Calculated properties

crystal & symmetry & case & lab value & theory & result \\
\hline
rock-salt zinc monoxide(001) & - & 6.4 Å thin film & bulk ZnO (P63mc): band gap 3.37 eV (300 K) & DFT (PBE) & theoretical smallest direct gap 1.946 eV \\
InGaAlAs3 & Pmm2 & Zn substituting for Al (site 2 of 2), 25% Zn & - & RPBE & theoretical widest gap near the Fermi level 0.569 eV; theoretical gap between filled and empty levels 0.000 eV \\